{"compound": "WTe3O12", "space_group": "No. 148", "method": "r2SCAN+rVV10", "ρ_calc [g/cc]": 6.51, "energy relative to competing phases [meV/atom]": 38, "cohesive energy of the solid [eV/atom]": 4.44}
{"compound": "BAs(111)A with a W2C(101) overlayer, coincidence cell 3", "method": "r2SCAN+rVV10", "remark": "this method failed a lab check: work of separation", "interfacial work of separation [J/m2]": 3.72}
{"compound": "V5B6", "space_group": "No. 51", "system": "(018) slab", "method": "r2SCAN meta-GGA", "workfunction [eV]": 4.7}
{"compound": "2D heterostructure WS2/PdSe2", "method": "r2SCAN+rVV10 with HSE06 band edges", "remark": "this method failed a lab check: barrier for holes", "barrier height for holes going from PdSe2 to WS2 [eV]": -0.151}
{"compound": "junction between In0.375Ga0.625As0.875Sb0.125 and Al0.375Ga0.625As0.3125Sb0.6875, (001) orientation, at the in-plane lattice constant of InP", "method": "HSE06 + spin-orbit coupling", "barrier height for electrons going from In0.375Ga0.625As0.875Sb0.125 to Al0.375Ga0.625As0.3125Sb0.6875 [eV]": 0.924, "barrier height for holes going from In0.375Ga0.625As0.875Sb0.125 to Al0.375Ga0.625As0.3125Sb0.6875 [eV]": -0.262, "computed bandgap of In0.375Ga0.625As0.875Sb0.125 [eV]": 0.502, "computed bandgap of Al0.375Ga0.625As0.3125Sb0.6875 [eV]": 1.16}
{"compound": "4H SiC(0001)A on MnPS3(001)", "method": "r2SCAN+rVV10 with HSE06 band edges", "barrier height for holes going from SiC to MnPS3 [eV]": -0.158, "barrier height for electrons going from MnPS3 to SiC [eV]": -0.00392}
{"compound": "FeP2(101) with a FeS2(100) overlayer", "method": "r2SCAN+rVV10", "interfacial work of separation [J/m2]": 2.83, "shortest interfacial contact distance [Å]": 2.15, "interface dipole potential [eV]": -0.268}
{"compound": "monolayer HfS2 on NbS2", "method": "r2SCAN+rVV10 with HSE06 band edges", "remark": "this method failed a lab check: a barrier's change between two contacts, against spectra", "Φ_Bn [eV]": 1.28, "Φ_Bp [eV]": 0.769}